First-principles data

Within r²SCAN, ZrCuSi (space group P4/nmm) is found to have an absorption of a small sphere in water (400 to 700 nm) of 14 μm²/μm³ and an absorption of a small sphere in water (700 to 1350 nm) of 7.1 μm²/μm³.
Within r²SCAN+rVV10, CsLiZnCl₄ (space group P2₁/m) is found to have a hole mass (along b) of 0.64 m_e and a hole mass (along a) of 10 m_e.
Rb2USe2S2 (space group Immm) was studied in r²SCAN+rVV10, where its distance to the next valence band equals 0.76 eV.
YbAu2Si2 (space group I4/mmm) was studied in r²SCAN, where its bulk modulus equals 112 GPa.
Within r²SCAN, CaZnPb (space group P6₃mc) is found to have a plasma frequency of 1.54 eV, a rms Fermi velocity of 4.84 ×10⁵ m/s, a resistivity times mean free path of 106 ×10⁻¹⁶ Ω m², a lowest plasma frequency of 1.11 eV, a highest plasma frequency of 1.72 eV and a resistivity times mean free path along best axis of 87.8 ×10⁻¹⁶ Ω m².
Y₃MgPt₁₂ (space group P4/mmm) was studied in r²SCAN, where its states at the Fermi level equals 0.77 per eV per atom.
Within r²SCAN+rVV10, Tl3PbPu2S6 (space group C2/m) is found to have a magnetic moment of 0.75 μB per atom.
RbErS₂ (space group R-3m) was studied in r²SCAN+rVV10 shifted to the HSE06 gap, where its refractive index at 589 nm (across c) equals 2.26 and its refractive index at 589 nm (along c) equals 2.17.